First-principles data

crystal; space group; system; functional; result
ordered GaP₀.₂As₀.₂Sb₀.₆; R3m, #160; under uniaxial strain of +1.5% in the [112̄0] direction; PBEsol; softest optical mode frequency at q = 0 (negative if unstable) 34.38 1/cm
Ta₃MoO₆; R3, #146; -; r2SCAN; softest optical mode frequency at q = 0 (negative if unstable) -131.8 1/cm
K2CaCdSb2; P-4m2; -; PET-OMat-S (machine-learned potential); "softest optical mode frequency at q = 0 (negative if unstable) 67.43 1/cm; κl,avg (300 K) 1.120 W m⁻¹ K⁻¹; in-plane (⊥ c) lattice thermal conductivity at 300 K 1.345 W m⁻¹ K⁻¹; c-axis lattice thermal conductivity at 300 K 0.671 W m⁻¹ K⁻¹; direction-averaged lattice contribution to the thermal conductivity at 300 K with every element isotopically pure 1.125 W m⁻¹ K⁻¹"
ordered Ga₀.₇₅Al₀.₂₅As₀.₅Sb₀.₅; Cmm2, #35; -; r2SCAN; "softest optical mode frequency at q = 0 (negative if unstable) 65.99 1/cm; κl,avg (300 K) 25.72 W m⁻¹ K⁻¹; direction-averaged lattice contribution to the thermal conductivity at 300 K with every element isotopically pure 26.20 W m⁻¹ K⁻¹"